Calculated properties

monoclinic ZnMg<sub>2</sub>O<sub>3</sub> in Cc | DFT-r2SCAN | lowest q = 0 optical phonon frequency ν<sub>opt</sub> (minus sign if imaginary): 119.0 1/cm | one-third of the trace of the high-frequency dielectric tensor: 3.213 | n<sub>avg</sub> (long-wavelength limit, mean over directions): 1.793
Ba3MgAg2 in P4/mmm | HISS | electronic density of states near the Fermi level (within about 0.2 eV): 0.904 states/eV per atom
monoclinic HgCu<sub>2</sub>SiSeTe<sub>3</sub> in Cm | DFT-PBEsol | electronic density of states near the Fermi level (within about 0.2 eV): 0.033 states/eV per atom | isotropic shear modulus μ (Hill approximation): 23.34 GPa | Young's modulus (Voigt–Reuss–Hill average): 61.85 GPa | Poisson's ratio (Hill): 0.325 | speed of sound (longitudinal, polycrystalline): 3.708 km/s | S-wave velocity of the polycrystalline material: 1.889 km/s
monoclinic Fe<sub>3</sub>Co<sub>2</sub> in C2/m | DFT-r2SCAN | calculated bandgap: 0.00 eV
rhombohedral InKC<sub>2</sub>O<sub>6</sub> in R-3, +1.6% biaxial strain in the (0001) plane | DFT-HSE06 | mean atomic volume: 13.5 Å3/atom
tetragonal RhIr<sub>2</sub>V in P4/mmm, +2% biaxial strain in the (110) plane | PET-OMAD-S (machine-learned potential) | elastic strain energy: 21.54 meV/atom | mean in-plane stress σ<sub>∥</sub> (positive = tensile): 12.39 GPa
monoclinic Cu<sub>2</sub>MgSiS<sub>3</sub>Se in Cm | SevenNet-0 (machine-learned potential) | mean atomic volume: 19.8 Å3/atom
orthorhombic TiTaSi<sub>2</sub> in Amm2, on the lattice of ZrTiSi2 | DFT-PBEsol | resistivity ρ at 300 K: 33.1 μΩ-cm
rhombohedral SrBaS<sub>2</sub>O<sub>6</sub> in R-3 | DFT-HSE06 | formation enthalpy: -2.17 eV atom⁻¹
orthorhombic Ru<sub>2</sub>SrP<sub>2</sub> in Fmmm | HSE12+SOC | calculated bandgap: 0.00 eV
trigonal Ti<sub>2</sub>S<sub>2</sub>SeTe in P3m1 | r2SCAN+rVV10 | mean atomic volume: 21.8 Å3/atom
tetragonal BiSO in I4/mmm | DFT-r2SCAN | theoretical density: 7.528 g cm⁻³ | average nearest-neighbor distance: 2.249 angstrom | a-axis length: 3.929 angstrom | c-axis lattice parameter: 14.69 angstrom | average distance from the S site to its first coordination shell: 2.068 angstrom
NbPd2 in Immm, -3% biaxial strain in the (100) plane, other dimensions held | DFT-r2SCAN | average nearest-neighbor distance: 2.719 angstrom | shortest bond length from Nb to its first coordination sphere: 2.719 angstrom | longest Nb bond length in the first coordination shell: 2.827 angstrom
rhombohedral Zn<sub>2</sub>Hg<sub>2</sub>CdTe<sub>5</sub> in R3m, on the lattice of MgHg2Zn2Te5 | DFT-PBEsol | lowest q = 0 optical phonon frequency ν<sub>opt</sub> (minus sign if imaginary): 18.07 1/cm
monoclinic ScBr<sub>2</sub>I in C2/m, on the lattice of TlBr2I | r2SCAN+rVV10 | average nearest-neighbor distance: 3.024 angstrom | mean distance d<sub>avg</sub> of the 10 nearest atoms from the Sc site: 3.386 angstrom
hexagonal Ti<sub>5</sub>Mg in P-6m2, at 5 GPa | HSE03 (remark: without LO-TO splitting) | ω<sub>max</sub>(Γ): 305 1/cm
orthorhombic BAl<sub>3</sub>N<sub>3</sub>P in Amm2 | DFT-r2SCAN | a-axis length: 3.144 angstrom | b-axis length: 6.308 angstrom | c-axis lattice parameter: 8.970 angstrom | theoretical density: 3.076 g cm⁻³ | average nearest-neighbor distance: 1.808 angstrom | average distance from Al to its 3 nearest neighbors: 1.914 angstrom
Pd2In3 in P-3m1 | DFT-HSE06 | mean atomic volume: 20.0 Å3/atom
Al3PAs2 in I-4m2 | PBEsol0 | calculated bandgap: 2.77 eV
hexagonal ordered Mg<sub>0.5</sub>Zn<sub>0.5</sub>O in P-6m2, at 8 GPa | PBEsol+D3(BJ) | mean atomic volume: 10.5 Å3/atom
HgZnCdSe3 in Cc, +2% uniaxial strain along [010] | DFT-r2SCAN | mean atomic volume: 27.0 Å3/atom
tetragonal TaKN<sub>2</sub> in I-42d | DFT-r2SCAN | lowest q = 0 optical phonon frequency ν<sub>opt</sub> (minus sign if imaginary): 81.16 1/cm | isotropic average of the lattice thermal conductivity tensor at room temperature: 2.573 W/m·K | lattice thermal conductivity perpendicular to the c axis at room temperature: 2.844 W/m·K | lattice thermal conductivity parallel to c (300 K): 2.033 W/m·K | isotopically pure lattice thermal conductivity κ<sub>pure</sub> at room temperature, averaged over x, y and z: 2.578 W/m·K
KScC2O6 in R-3 | SevenNet-0 (machine-learned potential) | formation enthalpy: -2.18 eV atom⁻¹
tetragonal AlCuSe<sub>2</sub> in P4<sub>2</sub>/m | SOGGA (remark: without LO-TO splitting) | ω<sub>max</sub>(Γ): 430 1/cm